diamond cubic Si (Fd-3m), V(Si)-V(Si) associate, charge -1, spin 1/2, about Cs symmetry, nucleus: Si with 3 Si at 2.34 to 2.35 Å, with the most spin | DD-PBE0 on HSE06 geometries (remark: the ground state is unsure; may not be the lowest state of this charge; may be spin-contaminated; not the lowest state that a search found; the isotropic part lacks core polarization) | isotropic ²⁹Si hyperfine coupling a: -250 MHz | axial ²⁹Si hyperfine coupling b (A∥ = a + 2b): -32.5 MHz
4H-SiC (P63mc), interstitial Ti, 4H polytype, charge +3, spin 1/2, about Cs symmetry, nucleus: Si with 4 C at 1.77 to 2.13 Å and 1 Ti at 2.23 Å, 2.23 Å from the atom with the most spin | DD-PBE0 on HSE06 geometries (remark: the isotropic part lacks core polarization) | isotropic ²⁹Si hyperfine coupling a: -2.49 MHz | axial ²⁹Si hyperfine coupling b (A∥ = a + 2b): -4.53 MHz
beta-Si3N4 (P63/m), Sb on N's site, charge -1, spin 1/2, on the N site with 3 Si at a mean 1.74 Å, about Cs symmetry, nucleus: Si with 4 N at 1.68 to 1.75 Å, 3.1 Å from the atom with the most spin, mean of 2 alike | r2SCAN on HSE06 geometries (remark: this charge is never the stable one; the isotropic part lacks core polarization) | isotropic ²⁹Si hyperfine coupling a: -109 MHz | axial ²⁹Si hyperfine coupling b (A∥ = a + 2b): -5.77 MHz